Simulation summary

compound & system & method & remark & Zn 2p3/2 core-level binding energy (CLBE, from the surface's pre-adsorption vacuum level, aligned to one measured peak) [eV] \\
\hline
hydroxylated wz-ZnO(0001) (5.6 μ-OH nm⁻²) & surface Zn atom (bonded to 4 O; 1.3 Å below the adsorbate-free surface's top heavy atom; one of 2 alike) beside the adsorbed product of the step O-H* + AlCl3 → O-AlCl2* + HCl, at a coverage of 0.92/nm² & PBEsol ΔSCF on r²SCAN+rVV10 geometries & its lab check passed, but had no case like this; the slab has an unscreened polarization field; the slab's own field lowers the top's lines by roughly 0.2 eV against the substrate's; its calibration, in a metal, may not carry over; the product may have lower forms & 1024.43 \\
bare a-InGaZnO$_{4}$ & surface Zn atom (bonded to 3 O, and to C of the adsorbate; 1.7 Å below the adsorbate-free surface's top heavy atom) beside reacted MgCp2 (split into C5H5Mg (on O and Zn) and C5H5 (on In)), at a coverage of 0.86/nm² & HSE06 ΔSCF on r²SCAN+rVV10 geometries & its lab check passed, but had no case like this; one small patch, and a learned potential made the glass; its calibration, in a metal, may not carry over; other products may be lower & 1027.61 \\